{"compound": "W3SiN6", "space_group": "P-31m", "method": "r2SCAN meta-GGA", "mean atomic volume [Å3/atom]": 11.0}
{"compound": "BiGaO3", "space_group": "Cm", "method": "optB86b-vdW", "mean atomic volume [Å3/atom]": 13.2}
{"compound": "Y2Ge3N4", "space_group": "Imm2", "method": "r2SCAN meta-GGA", "mean atomic volume [Å3/atom]": 14.5}
{"compound": "Mg2ZnP2", "space_group": "P2_1/m", "method": "LAK", "mean atomic volume [Å3/atom]": 19.1}
{"compound": "Ni3O4", "space_group": "Imma", "method": "r2SCAN+U", "mean atomic volume [Å3/atom]": 9.8}
{"compound": "CoSnSi2", "space_group": "P4/mbm", "method": "r2SCAN meta-GGA", "mean atomic volume [Å3/atom]": 15.5}
{"compound": "Fe3Bi", "space_group": "P63/mmc", "method": "r2SCAN meta-GGA", "mean atomic volume [Å3/atom]": 15.9}
{"compound": "Al2MoO6", "space_group": "P4_2/mnm", "method": "r2SCAN+rVV10", "mean atomic volume [Å3/atom]": 9.5}
{"compound": "Li5AlS4", "space_group": "Pnma", "method": "r2SCAN meta-GGA", "mean atomic volume [Å3/atom]": 17.8}
{"compound": "WMn6Al", "space_group": "Pmmm", "method": "r2SCAN meta-GGA", "mean atomic volume [Å3/atom]": 14.5}
{"compound": "ScAl4Bi4", "space_group": "Pm", "system": "treated as non-magnetic", "method": "r2SCAN+rVV10", "mean atomic volume [Å3/atom]": 25.6}
{"compound": "Ca2CuSe3", "space_group": "P4/nmm", "method": "r2SCAN meta-GGA", "mean atomic volume [Å3/atom]": 25.0}